compound  case  theory  remark  result
(101) face of α-cristobalite (SiO2) bearing 4.9 single silanols (≡Si–OH) per square nanometre  reaction O-SiMe2Cl* + H2O → O-SiMe2(OH)* + HCl (co-reactant's ligand exchange; following O-H* + SiMe2Cl2 → O-SiMe2Cl* + HCl; the grafted Si is bonded to one O of the surface), 1.63 nm² supercell  RPBE//r²SCAN+rVV10  not checked against measurements  adsorption energy before reaction (negative if bound) -0.34 eV; reaction energy (from the separated reactants to the separated products) -0.06 eV; reaction energy (from the separated reactants to the adsorbed products, before desorption) -0.20 eV; desorption energy of the gaseous product 0.13 eV
germanium (100) surface in the 2×1 reconstruction with one hydrogen atom at each end of every dimer  etch step (*Ge)2(*GeH)GeF + HCl(g) → (*Ge)2GeClF + *GeH2 (HCl breaking the Ge-Ge dimer bond), 1.28 nm² surface cell  r²SCAN+rVV10  not checked against measurements  adsorption energy before reaction (negative if bound) -0.42 eV
ZnF2(110)  ligand transfer F* + SiBr4 → Br* + SiFBr3, which hands Br to a top Zn atom (originally bonded to 5 F), 1.65 nm² cell  RPBE//r²SCAN+rVV10  not checked against measurements  adsorption energy before reaction (negative if bound) 0.36 eV; reaction energy (from the separated reactants to the separated products) -0.65 eV; reaction energy (from the separated reactants to the adsorbed products, before desorption) 0.18 eV; desorption energy of the gaseous product -0.84 eV
α-AlF3(01-12) at its fivefold-coordinated site  ligand transfer F* + B(CH3)3 → CH3* + BF(CH3)2, which hands CH3 to a top Al atom (originally bonded to 5 F), 1.92 nm² surface cell  ωB97M-V//r²SCAN+rVV10  not checked against measurements  adsorption energy before reaction (negative if bound) -0.71 eV; reaction energy (from the separated reactants to the separated products) 1.19 eV; reaction energy (from the separated reactants to the adsorbed products, before desorption) -0.18 eV; desorption energy of the gaseous product 1.37 eV
fluorinated anatase TiO2(001), with 4.7 terminal F per nm²  etch step HBr(g) → Br (on 1 Ti) + H (on 1 O), with the surface's Ti-F formed (HBr splitting its H-Br bond, starting over Ti and O), 1.28 nm² cell  ωB97M-V//r²SCAN+rVV10  not checked against measurements  adsorption energy before reaction (negative if bound) -0.32 eV; reaction energy (from the separated reactants to the product) -0.74 eV
β-Si3N4(0001) terminated with 6.0 NH2 and 6.0 NH groups per nm²  reaction N-SiH2(NHtBu)* + N → N-SiH(NHtBu)* + NH (hydrogen abstraction by a radical; following N-H* + SiH2(NHtBu)2 → N-SiH2(NHtBu)* + tBuNH2; the grafted Si is bonded to one NH of the surface), 1.50 nm² supercell  HSE06-D3(BJ)//r²SCAN+rVV10  not checked against measurements; no other adsorption site was searched  adsorption energy before reaction (negative if bound) -0.12 eV
F-terminated Si(111) with one F per top-layer Si atom  etch step (*Si)SiF3 + Br(g) → *Si• + SiBrF3(g) (Br• breaking the last Si-Si back bond; once the site has reacted with 2 F2), 1.15 nm² surface cell  HSE06-D3(BJ)//r²SCAN+rVV10  not checked against measurements; an adsorbed atom starts beneath the surface; without the halogen atom's spin-orbit coupling  adsorption energy before reaction (negative if bound) -0.13 eV; reaction energy (from the separated reactants to the separated products) -2.15 eV; reaction energy (from the separated reactants to the adsorbed products, before desorption) -2.55 eV
(2×1) Si0.5Ge0.5(100) with one fluorine atom chemisorbed on each atom of the surface dimers  etch step F2(g) → F (on a further Ge) + F (on the site's neighbour Si and a further Ge), with the surface's Si-Ge parted (the first reaction of F2 near the Si-Si back bond of (*Si)2SiF2; once the site has reacted with 1 F2), near the site: one Si that starts bonded to Si at 2.33, Ge at 2.39, Ge at 2.39 and Ge at 2.40 Å, 1.22 nm² cell  HSE06-D3(BJ)//r²SCAN+rVV10  not checked against measurements; one random arrangement of the alloy  adsorption energy before reaction (negative if bound) 0.00 eV; reaction energy (from the separated reactants to the product) -4.58 eV